Computed values

r²SCAN with spin–orbit coupling run on Na5Hf2F13 in C2/m, holes (remark: The holes are so heavy that they may hop rather than move in bands, which the calculation assumes) finished: Seebeck coefficient at 900 K (doping 1e+18 per cm³) = 853 μV/K, Seebeck coefficient at 900 K (doping 1e+19 per cm³) = 654 μV/K, Seebeck coefficient at 900 K (doping 1e+20 per cm³) = 456 μV/K, Seebeck coefficient at 900 K (doping 1e+21 per cm³) = 256 μV/K